compound  symmetry  functional  G [GPa]  E [GPa]  ν  calculated density [g/cm3]  bulk modulus [GPa]  elastic anisotropy index Aᵁ
monoclinic FePtCu  P21/m  r2SCAN meta-GGA  56.4  154  0.36  13.2  187  1.0
orthorhombic Sr2MgAu  Amm2  r2SCAN meta-GGA  10.4  27.7  0.33  4.88  27.3  0.52
trigonal Sc3HfC2S2  P3m1  r2SCAN meta-GGA  107  258  0.20  5.48  145  0.01
triclinic Er4(Te4O10)(SO4)4  P-1  r2SCAN meta-GGA  25.0  57.4  0.15  5.09  23.7  1.8
ZrTi2InC  P4/mmm  r2SCAN meta-GGA  86.3  216  0.25  6.29  146  0.42
triclinic Ca6Al3Si8N18  P1  r2SCAN meta-GGA  92.0  232  0.26  3.20  164  0.41
hexagonal CaZnGe  P63/mmc  r2SCAN meta-GGA  46.2  109  0.18  4.56  52.2  0.70
Sm2Ru5Ga9  I4/mmm  r2SCAN meta-GGA  85.3  215  0.26  9.30  149  0.12
Ni3CuSi6  R-3m  r2SCAN meta-GGA  77.4  200  0.29  5.17  158  0.49
monoclinic Hf2GaGe  P21/m  r2SCAN meta-GGA  81.5  204  0.25  11.4  138  0.92
orthorhombic NbCoRhPt  Pmmm  r2SCAN meta-GGA  131  333  0.27  13.1  245  0.40
tetragonal MoRh2Zn  P4/mmm  r2SCAN meta-GGA  113  293  0.29  10.9  232  0.52
tetragonal Pd3AgGa2  P4/mmm  r2SCAN meta-GGA  42.1  115  0.37  10.5  146  1.1
La2Rh2Al  Immm  r2SCAN meta-GGA  19.0  53.3  0.40  7.60  89.7  1.5
rhombohedral Zr2Ta3W  R-3m  r2SCAN meta-GGA  44.8  124  0.38  12.7  169  0.27
monoclinic Fe8Co2Ni  C2/m  r2SCAN meta-GGA  91.1  235  0.29  8.15  189  0.91
tetragonal Ca2LaSiN  P4/mmm  r2SCAN meta-GGA  55.4  132  0.19  3.77  70.7  0.03
tetragonal Cs2CaMgAs2  P-4m2  r²SCAN+rVV10  14.8  37.2  0.26  4.01  25.1  0.86
tetragonal MoNi2Zn  P4/mmm  r2SCAN meta-GGA  98.8  256  0.30  9.47  208  0.91
orthorhombic Sr2GaSi  Amm2  r2SCAN meta-GGA  30.5  72.8  0.19  3.85  39.3  0.20
monoclinic Ca3Au2Sn2  C2/m  r2SCAN meta-GGA  24.8  63.8  0.29  6.60  48.1  0.33
monoclinic Ca2Ru2Ge2C  C2/m  r2SCAN meta-GGA  53.2  133  0.25  5.76  87.5  0.37
rhombohedral CaCu4Ge2  R-3m  r2SCAN meta-GGA  38.4  101  0.31  6.52  85.7  2.5
triclinic KTiCl3  P1  r²SCAN+U+rVV10  8.6  22.0  0.28  2.48  16.5  0.31
orthorhombic Fe3Zn5  Cmmm  r2SCAN meta-GGA  55.2  144  0.31  8.01  126  2.5
orthorhombic La2Cu5Al5  Pmmm  r2SCAN meta-GGA  61.1  152  0.25  5.86  100  0.22
tetragonal Ti5IrPd4  P4/mmm  r2SCAN meta-GGA  66.4  177  0.33  9.26  176  0.81
orthorhombic Zr3CSb  Cmcm  r2SCAN meta-GGA  81.7  205  0.26  7.20  139  0.50
triclinic C12H8MnN6O5  P-1  r²SCAN+rVV10  15.2  39.5  0.30  1.96  25.1  3.2
tetragonal CoRhPd2As2  P-4m2  r2SCAN meta-GGA  46.6  128  0.37  9.92  169  0.79
Sc5TaIr6  Immm  r2SCAN meta-GGA  84.3  220  0.31  13  189  0.12
tetragonal ordered Mg0.5Zn0.5Hf2  P4/mmm  r2SCAN meta-GGA  44.2  114  0.29  10.6  87.5  6.6